Simulation summary

Task: estimate the PBEsol (partly with r2SCAN force constants) + T-matrix and Boltzmann transport result for interstitial Na in 4H-SiC in P63mc (4H polytype, charge +1, no free-carrier scattering, 1e20 defects/cm³, averaged over directions) (remark: the same calculation in r2SCAN missed its lab check on dopants that give free carriers; the defect's scattering is probably a little low; from a small supercell, whose images affect the defect strongly).
Answer: drop in κ_lat at T = 300 K 33 % and extra thermal resistivity at T = 300 K 1.2 m K/kW

Q: What does r2SCAN + T-matrix and Boltzmann transport give for a vacancy on the Sn sublattice of tetragonal rutile SnO2 (defect charge -4, conc. 1E20 cm-3, w/o free-carrier scattering, directional avg.) (remark: this method missed its lab check on dopants that give free carriers; the defect's scattering is probably a little low; the change in the bonds probably reaches beyond the atoms calculated; a lower structure may have been missed; this charge state may not be the stable one)?
A: The drop in κ_lat at T = 300 K is 48 % and the extra thermal resistivity at T = 300 K is 20 m K/kW.

Task: estimate the PBEsol (partly with r2SCAN force constants) + T-matrix and Boltzmann transport result for a Ga atom occupying an Al lattice site (Ga(Al)) in sapphire (Al2O3) (isotropic average, with 1e20 neutral defects per cm³) (remark: the same calculation in r2SCAN missed its lab check).
Answer: drop in κ_lat at T = 300 K 14 % and extra thermal resistivity at T = 300 K 4.6 m K/kW

Task: estimate the PBEsol (partly with r2SCAN force constants) + T-matrix and Boltzmann transport result for Ca on Ga's site in ZnInGaO4 in R3m (ordered model, charge -1, no free-carrier scattering, 1e20 defects/cm³, averaged over directions) (remark: the same calculation in r2SCAN missed its lab check on dopants that give free carriers; the defect's scattering is probably a little low; the real, disordered material conducts heat much less well; probably a little high, from the phonon mesh).
Answer: drop in κ_lat at T = 300 K 10 % and extra thermal resistivity at T = 300 K 4.9 m K/kW

Task: estimate the HSE06 (partly with r2SCAN force constants) + T-matrix and Boltzmann transport result for an interstitial Cl atom (Cl(i)) in 2H-AlN (defect charge +1, conc. 1E20 cm-3, w/o free-carrier scattering, directional avg.) (remark: the same calculation in r2SCAN missed its lab check on dopants that give free carriers; the defect's scattering is probably a little low).
Answer: drop in κ_lat at T = 300 K 62 % and extra thermal resistivity at T = 300 K 4.7 m K/kW

Task: estimate the r2SCAN + T-matrix and Boltzmann transport result for a substitutional Br dopant (Br(Ge)) in Ge-I (q = +1, n_def = 1 × 10²⁰ cm⁻³, no scattering by free carriers) (remark: this method missed its lab check on dopants that give free carriers; rough, as its electronic state depends on the k-points; rough, as an atom is too loosely held to be harmonic).
Answer: drop in κ_lat at T = 300 K 54 % and extra thermal resistivity at T = 300 K 19 m K/kW

Task: estimate the r2SCAN + T-matrix and Boltzmann transport result for a P atom occupying an O lattice site (P(O)) in periclase (MgO) (q = -1, n_def = 1 × 10²⁰ cm⁻³, no scattering by free carriers) (remark: this method missed its lab check on dopants that give free carriers; the defect's scattering is probably a little low).
Answer: drop in κ_lat at T = 300 K 29 % and extra thermal resistivity at T = 300 K 7.5 m K/kW

Q: What does PBEsol (partly with r2SCAN force constants) + T-matrix and Boltzmann transport give for an As atom occupying a N lattice site (As(N)) in α-GaN (isotropic average, with 1e20 neutral defects per cm³) (remark: the same calculation in r2SCAN missed its lab check)?
A: The drop in κ_lat at T = 300 K is 48 % and the extra thermal resistivity at T = 300 K is 4.1 m K/kW.

Task: estimate the r2SCAN + T-matrix and Boltzmann transport result for a Li atom occupying an In lattice site (Li(In)) in zinc-blende InP in F-43m, #216 (q = -2, n_def = 1 × 10²⁰ cm⁻³, no scattering by free carriers) (remark: this method missed its lab check on dopants that give free carriers; the defect's scattering is probably a little low; the change in the bonds probably reaches beyond the atoms calculated).
Answer: drop in κ_lat at T = 300 K 64 % and extra thermal resistivity at T = 300 K 28 m K/kW

Q: What does r2SCAN + T-matrix and Boltzmann transport give for a Zr atom occupying a B lattice site (Zr(B)) in c-BP (defect charge +1, Zr in a relaxed off-site position, scattering by free carriers excluded, 1e20 defects per cm³) (remark: this method missed its lab check on dopants that give free carriers)?
A: The drop in κ_lat at T = 300 K is 74 % and the extra thermal resistivity at T = 300 K is 6.1 m K/kW.

Q: What does HSE06 (partly with r2SCAN force constants) + T-matrix and Boltzmann transport give for a C atom occupying an O lattice site (C(O)) in bixbyite In2O3 (net charge -1, 1 unpaired e⁻, 1E20 defects/cc, free-carrier scattering omitted) (remark: the same calculation in r2SCAN missed its lab check on dopants that give free carriers; the defect's scattering is probably a little low; leaves out scattering by the defect's spin or reorientation; the change in the bonds probably reaches beyond the atoms calculated)?
A: The drop in κ_lat at T = 300 K is 9.6 % and the extra thermal resistivity at T = 300 K is 8.3 m K/kW.

Q: What does PBEsol (partly with r2SCAN force constants) + T-matrix and Boltzmann transport give for a Ti atom occupying a Ga lattice site (Ti(Ga)) in zinc-blende GaP (q = +1, n_def = 1 × 10²⁰ cm⁻³, no scattering by free carriers) (remark: the same calculation in r2SCAN missed its lab check on dopants that give free carriers; the defect's scattering is probably a little low; from a small supercell, whose images affect the defect strongly)?
A: The drop in κ_lat at T = 300 K is 57 % and the extra thermal resistivity at T = 300 K is 14 m K/kW.

Q: What does PBEsol (partly with r2SCAN force constants) + T-matrix and Boltzmann transport give for a Be atom occupying a Hf lattice site (Be(Hf)) in monoclinic HfO2 (charge state -2, off-site Be (interstitial–vacancy-like), free-carrier scattering neglected, defect concentration 1×10²⁰ cm⁻³, directionally averaged) (remark: the same calculation in r2SCAN missed its lab check on dopants that give free carriers; the defect's scattering is probably a little low; the host's anharmonic force constants fit less well than usual)?
A: The drop in κ_lat at T = 300 K is 25 % and the extra thermal resistivity at T = 300 K is 26 m K/kW.

Q: What does HSE06 (partly with r2SCAN force constants) + T-matrix and Boltzmann transport give for a Ta atom occupying a Ga lattice site (Ta(Ga)) in monoclinic Ga2O3 (direction-averaged, octahedral Ga position, defect charge +2, N_defect = 1 x 10^20 cm^-3, carrier scattering of phonons omitted) (remark: the same calculation in r2SCAN missed its lab check on dopants that give free carriers; the defect's scattering is probably a little low; probably a little high, from the phonon mesh)?
A: The drop in κ_lat at T = 300 K is 24 % and the extra thermal resistivity at T = 300 K is 20 m K/kW.

Task: estimate the HSE06 (partly with r2SCAN force constants) + T-matrix and Boltzmann transport result for a Sb atom occupying a Ga lattice site (Sb(Ga)) in zinc-blende GaAs (q = +2, n_def = 1 × 10²⁰ cm⁻³, no scattering by free carriers) (remark: the same calculation in r2SCAN missed its lab check on dopants that give free carriers; the defect's scattering is probably a little low; the change in the bonds probably reaches beyond the atoms calculated; from a small supercell, whose images affect the defect strongly).
Answer: drop in κ_lat at T = 300 K 23 % and extra thermal resistivity at T = 300 K 6.4 m K/kW

Task: estimate the r2SCAN + T-matrix and Boltzmann transport result for a C atom occupying a B lattice site (C(B)) in cubic BN (charge-neutral paramagnetic centers with 1 unpaired electron, N_def = 1×10^20 cm^-3) (remark: this method missed its lab check; leaves out scattering by the defect's spin or reorientation).
Answer: drop in κ_lat at T = 300 K 29 % and extra thermal resistivity at T = 300 K 0.50 m K/kW